First-principles data

crystal & symmetry & system & theory & remark & result \\
\hline
Ag3(SeO4)F & P-43m & - & r2SCAN + spin-orbit coupling & The undoped crystal's own electrons and holes change the coefficient by 10 μV/K or more up to 10¹⁸ per cm³ at 600 K and up to 10²⁰ at 900 K, and the second set's often at heavier doping and lower temperature too. Those values, of which some even have their sign reversed, hang on the gap, and on giving electrons and holes the same relaxation time. r2SCAN usually makes a gap too narrow. HSE06 gives these bands a gap of 1.97 eV & ni(600 K) 2.3e+17 per cm³; ni(900 K) 3.8e+18 per cm³ \\
alpha-cadmium diphosphide & - & - & DFT (r2SCAN) & - & Fröhlich coupling constant αh 0.39; Frohlich parameter (electron) 0.36 \\
SeF & #1 & - & hybrid DFT (HSE06) & - & electronic contribution to the dielectric constant 4.21; refractive index n 2.05; optical anisotropy Δn 0.657; reflectivity below the band gap 0.119; electronic polarizability αe 5.00 Å³ per formula unit \\
CaSnTeO₆ & #149 & - & DFT (r2SCAN) & - & strongest IR peak position 531 cm⁻¹; absolute infrared intensity of the most intense band 2411 km/mol; total IR intensity 5525 km/mol; highest polar LO phonon frequency 719 cm⁻¹ \\
NiCoFeO₄ & #74 & - & r2SCAN+U & - & phonon contribution to the Helmholtz free energy (T = 50 K) 73 meV per atom; phonon contribution to the Helmholtz free energy (T = 100 K) 73 meV per atom; phonon contribution to the Helmholtz free energy (T = 200 K) 67 meV per atom; phonon contribution to the Helmholtz free energy (T = 298 K) 54 meV per atom; phonon contribution to the Helmholtz free energy (T = 600 K) -19 meV per atom; phonon contribution to the Helmholtz free energy (T = 1000 K) -170 meV per atom \\
Zn₃CoFe₈O₁₆ & #115 & - & r2SCAN+U and HSE06 & - & static dielectric constant ε0 15.3 \\
Pd₃V₂S₈ & #164 & evaluated at temperature T = 300 K & r2SCAN+rVV10 & - & a-axis lattice thermal conductivity 2.9 W m-1 K-1; LTC along the b-axis 2.9 W m-1 K-1; lattice thermal conductivity along the c axis 2.0 W m-1 K-1 \\
ThFe₄P₁₂ & #204 & hole transport & HSE06 + spin-orbit coupling & - & peak relaxation-time-normalized power factor at 300 K 2.0 ×10¹⁰ W/(m K² s); peak relaxation-time-normalized power factor at 600 K 5.8 ×10¹⁰ W/(m K² s); peak relaxation-time-normalized power factor at 900 K 12 ×10¹⁰ W/(m K² s) \\